Computed values

a CrHfSi(010) slab (Pnma, No. 62) (5.1 Å film) was studied in GGA-PBEsol (remark: doubtful), where its net moment equals 0.47 μB per atom.

Within GGA-PBEsol, AlZrHf₄ (P6̄, No. 174) is found to have a volume of 20.7 Å³ per atom.

Within GGA-PBEsol, AgCu₂Sc₃Se₆ (P3̄1m, No. 162) is found to have an elastic Debye temperature of 278.4 K.

Within MS-PBEl, Co_Ni in NiZrB₄ (Cmmm, No. 65) (1 in 4) (remark: doubtful: it includes the strain energy of another functional's geometry) is found to have a substitution energy of -0.37 eV.

Within HSE06, Nb₂Te (C2/m, No. 12) is found to have a density of states within about 0.4 eV of the Fermi level of 0.453 states/eV per atom.

Neutral Al_Ge in Al₃CuY₃Ge₂ (P31m, No. 157) (27-atom cell) was studied in r²SCAN, where its density of states within about 0.4 eV of the Fermi level equals 0.393 states/eV per atom.

Nb_Ti in WTiSi (Pnma, No. 62) (1 in 8) was studied in r²SCAN, where its substitution energy equals 0.40 eV.

Tl₂CS₃ (C2/c, No. 15) was studied in HSE06, where its theoretical band gap equals 2.59 eV.

KCsTeCl₄I₂ (I4̄m2, No. 119) was studied in RS-DDH, where its median energy of the optical transitions equals 7.228 eV.

Within r²SCAN, Zr_Lu in PbCuLuSe₃ (Cmcm, No. 63) (1 in 6) is found to have a substitution energy of 1.68 eV.

Within r²SCAN, Mo₂CaO₆ (C2/m, No. 12) (remark: doubtful) is found to have a mean electron mass of 1.20 electron masses.

Cl_S in CrS₂ (Pa3̄, No. 205) (6.25% Cl) was studied in r²SCAN, where its lattice constant a equals 5.793 Å, its mean distance from the doped site to its 4 nearest neighbours equals 2.561 Å and its change in volume per atom equals 1.420 %.

Neutral Hᵢ in Hf₂Ge (P6̄2m, No. 189) (27-atom cell) was studied in HSE06, where its density of states within about 0.4 eV of the Fermi level equals 0.294 states/eV per atom.

Within HSE06+D3, a sheet of CdAt₂ (R3̄m, No. 166) (2 layers) is found to have an electron affinity of 3.81 eV.

Within r²SCAN, AgMgCl₃ (P3̄1m, No. 162) is found to have a mean electron mass of 0.48 electron masses.

Au_Pd in Ni₃PdGeSi₃ (R3, No. 146) (1 in 4) was studied in OFR2 (remark: doubtful: it includes the strain energy of another functional's geometry), where its substitution energy equals 2.02 eV.

Fe_Mn in kutnohorite MnCaC₂O₆ (1 in 4) was studied in LDA+U, where its net spin moment of the cell equals 19 μB and its largest spin moment on one atom equals 4.660 μB.

a Cu₂V₃(001) slab (I4/mmm, No. 139) (6.9 Å film) was studied in GGA-PBEsol, where its surface energy equals 2.39 J/m².

SrMg2Y (P4/mmm) was studied in GGA-PBEsol, where its bulk modulus equals 30 GPa.

Within SCAN, neutral Liᵢ in PdSrPO₅ (C2/c, No. 15) (32-atom cell) is found to have a density of states within about 0.4 eV of the Fermi level of 0.207 states/eV per atom.

Within LDA, a Mo₄Zr(100) slab (I4/m, No. 87) (14.3 Å film) (remark: doubtful: it includes the strain energy of another functional's geometry) is found to have a surface energy of 2.89 J/m².

Fe_Sb in tetradymite-type Sb₂SeTe₂ (1 in 14) was studied in mBEEF (remark: doubtful: it includes the strain energy of another functional's geometry), where its substitution energy equals 0.47 eV.

A neutral H interstitial in YSc2Zn (P4mm) (32-atom cell, from the pure elements) was studied in PET-OMAD-S (machine-learned potential), where its defect formation energy equals -1.18 eV.

Neutral Va_Ni in AlNiPdTi (F4̄3m, No. 216) (32-atom cell) was studied in r²SCAN, where its mean outward shift of the defect site's first shell of neighbours equals -0.009 Å and its largest shift of a host atom equals 0.033 Å.